DFT results

| Compound | Symmetry | Case | Theory | Remark | Result |
|---|---|---|---|---|---|
| bare RuAl(110) | - | C atom (bonded to H, 2 C and Ru; one of 4 alike) of intact adsorbed tricarbonyl(1,3-cyclohexadiene)ruthenium, coverage 1.00 per nm² | PBEsol ΔSCF on r2SCAN+rVV10 geometries | not checked against measurements | core-level C 1s binding-energy shift (relative to C bonded to H, 2 C and Ru in gaseous Ru(chd)(CO)3, a mean over 4 such atoms, after adding the adsorbate-free surface's work function) -1.87 eV |
| Si DB backed by three C atoms near the 4H-SiC(112̄0)/SiO₂ interface | - | 0.8 Å into the 4H-SiC from interface 1, total charge 0, reaction: Si-H + H2O → Si-OH + H2 | DFT (r2SCAN) | one path at one site in one model; more than one step, with one saddle converged; not checked against measurements | ΔETS relative to a lone neutral passivated DB and H₂O gas 1.37 eV |
| bare β-Si3N4(0001) | - | band of the antisymmetric C-H stretch of CH3 bonded to Si (the lower in wavenumber of 2 such; one mode per cell) at the reacting site after the step SiMe3(NMe2) → SiMe3* + NMe2*, 1.5 nm² cell | r2SCAN+rVV10 | not checked against measurements; the product may have lower forms | infrared band strength per cell for out-of-plane polarisation 5.0 km/mol |
| electron-induced ion-pair dissociation of gaseous Cr(C₆H₆)(CO)₂ into C₆H₆⁺ and Cr(CO)₂⁻ | - | - | PBE0-D3(BJ)//ωB97X-D3(BJ) | not checked against measurements; a ground state's spin is unsure | thermochemical threshold Eth(0 K) 10.24 eV |
| fluorinated α-Al2O3(0001), with 10.2 F per nm² | - | ligand transfer F* + SiCl2(CH3)2 → Cl* + SiFCl(CH3)2, which hands Cl to a top Al atom (originally bonded to 2 O and 2 F), 1.37 nm² cell | HSE06-D3(BJ)//r2SCAN+rVV10 | not checked against measurements; the starting site has a lower form | ΔE_min of the bound states found relative to the separated reactants -1.23 eV; reaction energy from the strongest-bound state located to the separated products 0.94 eV |
| monoclinic hafnia | - | As_O defect, threefold O site, charge +5, As relaxed off the site, like an interstitial beside a vacancy | DFT (r2SCAN) | - | distance r(As–O) to the 4th nearest O (counting atoms neighbouring As or its site before relaxation) 2.17 Å; As–O stretching force constant for the 4th nearest O among the neighbors of As and of its initial site -0.4 eV/Å²; shortest As–Hf distance among the neighbors of As and of its initial site 2.69 Å; As–Hf bond-stretching force constant (closest Hf atom among the neighbours of As and of its original site) 8.9 eV/Å²; arsenic–hafnium separation (2nd closest Hf atom neighbouring As or its initial position) 3.10 Å; As–Hf bond-stretching force constant k (2nd closest Hf among the neighbours of As and of its original site) 4.2 eV/Å² |
| InP:As (F-43m, N_As = 6.1×10²⁰ cm⁻³, 3.12% of P sites) | - | periodic array of neutral dopants, at the undoped r2SCAN+rVV10 lattice, no spin-orbit coupling | TASK on r2SCAN geometries | not checked against measurements | calculated bandgap of the undoped material 1.814 eV; calculated energy gap between the highest occupied and lowest unoccupied bands of the doped cell on the k-point mesh 1.794 eV |
| wurtzite gallium nitride | - | (Beᵢ + Ca_Ga) complex, charge +1, atom: Ca with 4 N at 2.22 to 2.29 Å, part of the defect | PBEsol ΔSCF on r2SCAN geometries | such values missed their lab check, which had only other elements | Ca 2p XPS chemical shift vs. Ca on the Ga site (q = -1) 1.07 eV |
| wurtzite AlN | P63mc | Zn on Al's site next to a vacancy of N, charge -1, spin 1/2, about Cs symmetry, nucleus: N with 4 Al at 1.87 to 1.91 Å, 4.84 Å from the atom with the most spin, mean of 2 alike | hybrid DFT (HSE06) | - | nitrogen-14 hyperfine interaction tensor eigenvalue closest to zero 15.9 MHz; intermediate-magnitude principal value of the ¹⁴N hyperfine tensor 16.0 MHz; ¹⁴N HFC tensor principal value of greatest magnitude 20.8 MHz; core polarisation term of the ¹⁴N isotropic HFCC -1.20 MHz |
| bare WC(0001), ending in W | - | ordered monolayer of the amine C10H6F17N (R-NH2 → RNH2*, R = 1H,1H,2H,2H-perfluorodecyl), 2.28 molecules per nm², 1 per cell | rev-vdW-DF2 | this kind of calculation missed its lab check; such tilts were far too large | inclination of the molecular tails to the surface normal 55 degrees |
| amorphous In-Ga-Zn oxide (In:Ga:Zn = 3:1:2) | - | In atom (bonded to 6 O; 3.84 Å from the defect) at an O vacancy with one H 4.0 Å away (charge -1; as H on metal; the missing O was bonded to 2 In and 2 Zn; the metals nearest to the vacant site are In at 1.3 Å, In at 1.7 Å, In at 2.8 Å, Zn at 3.8 Å and Ga at 3.8 Å) | HSE06 on r2SCAN geometries | such values missed their lab check, which had only other elements; a learned potential made the glass; metals trap two of the electrons, and in HSE06 such forms are almost never as stable as charge +1 | ¹¹⁵In quadrupole coupling C_Q (eQV_zz/h) -170 MHz |
| the reaction HfBr4* → HfBr3* + Br* on Hf/N-terminated HfN(100) | - | - | r2SCAN+rVV10//rev-vdW-DF2 | this method puts whole depositions too far uphill | reaction energy with each species adsorbed separately 0.51 eV |
| the reaction HCHO* → CH2* + O* on Ru(0001) precovered with 1.9 chd per nm² | - | 1.59 nm² cell, chd: 1,3-cyclohexadiene | harmonic transition-state theory on RPBE//rev-vdW-DF2 | any barrier to entering the layer is left out | log10 of the reactive uptake coefficient at 300 °C, excluding site blocking by the layer -7.9 |
| N_O defect near the interface between amorphous HfO₂ and the amorphous SiO₂ beneath it | - | 0.7 Å into the amorphous HfO2 from interface 1, at a site bonded to 1 Hf + 1 Si | HISS | one site in one model; a metastable level in HSE06; the same calculation in HSE06 missed its lab check | Et − Ev (+1/0), a-HfO₂ 2.07 eV; Et − Ev (0/-1), a-HfO₂ 2.23 eV |
| an antiparallel bilayer of Sb2Te3 in AbCaB CbAcB stacking | - | sites lettered from the bottom, anions in capitals | optB86b-vdW | not checked against measurements | electrostatic potential difference (vacuum above minus vacuum below) 56.0 mV; wavenumber of the rigid-layer shear mode 13.4 1/cm; ω_LBM (rigid layers) 21.6 1/cm; ⟨φ⟩_top − ⟨φ⟩_bottom (layer averages of the electrostatic potential at the atoms) 53.8 mV |
| H-terminated Si(111) with one H per top-layer Si atom | - | etch step (*Si)2SiI2 + I(g) → (*Si)SiI3 + *Si• (I• breaking the Si-Si back bond; once the site has reacted with 1 HI), 1.15 nm² cell | r2SCAN+rVV10 | not checked against measurements; the path was followed in a higher electronic state; without the halogen atom's spin-orbit coupling | reaction energy relative to the separated reactants -0.41 eV |